compound & space group & system & method & remark & result \\
\hline
orthorhombic HfO2 & Pca21 & Y–N complex (Y_Hf–N_O), minimum-energy configuration at every charge state & DD-r²SCAN & the supercell may bias an open shell's anisotropy; not checked against measurements & lowest of the three principal elastic dipole components, charge +1, Fermi level pinned to the VBM (positive = lattice dilation) 8.8 eV; middle eigenvalue of the elastic dipole tensor, charge state +1, EF at the valence band maximum (positive for lattice expansion) 16.8 eV; largest principal value of the elastic dipole tensor in charge state +1 with the Fermi level at the VBM (positive for lattice expansion) 25.8 eV \\
hydroxylated α-cristobalite SiO2(101) (single silanols, 4.9 OH/nm²) & - & band of the Si-O stretch of OH bonded to Si (the higher in wavenumber of 2 such; one mode per cell) at the reacting site before the step Al-O-H* + Hf(NMe2)4 → Al-O-Hf(NMe2)3* + HNMe2 (earlier: AlMe3 monomer binds at O-H and loses Me as CH4, then H2O replaces the grafted group's Me with OH, releasing CH4 (twice)), slab model with a cell area of 1.6 nm² & PBEsol & not checked against measurements; rough, from few k-points & IIR per cell (in-plane, x + y) 190 km/mol \\